Q: What does LDA (VWN) give for NbVCSi (P4/mmm) (fixed NbTaCSi cell)?
A: The density of electronic states g(E) within roughly 0.2 eV on either side of the Fermi level is 0.728 states/eV per atom and the Fermi velocity averaged over the Fermi surface is 3.953 10⁵ m/s.

Q: What does PBEsol give for CaPd2Cd (Fm-3m)?
A: The density of electronic states g(E) within roughly 0.2 eV on either side of the Fermi level is 0.446 states/eV per atom, the Fermi velocity averaged over the Fermi surface is 6.879 10⁵ m/s, the stiffness matrix element C11 is 86.76 GPa, the stiffness matrix element C12 is 95.99 GPa and the stiffness matrix element C44 is 49.37 GPa.

Q: What does PBEsol give for Sn3GeSi2N8 (Pm) (external pressure of 4 GPa) (remark: doubtful)?
A: The hole effective mass (harmonic mean over directions) is 1.519 m₀.

Q: What does LDA give for MnCoAgSn (F-43m) (-1.6% axial strain in the [111] direction)?
A: The density of electronic states g(E) within roughly 0.2 eV on either side of the Fermi level is 0.803 states/eV per atom, the Fermi velocity averaged over the Fermi surface is 3.483 10⁵ m/s, the spin polarization near the Fermi level is -28.89 %, the maximum local spin moment is 3.245 μB, the ΔE vs. the undeformed cell is 1.841 meV atom⁻¹ and the uniaxial tensile stress (negative in compression) is -2.610 GPa.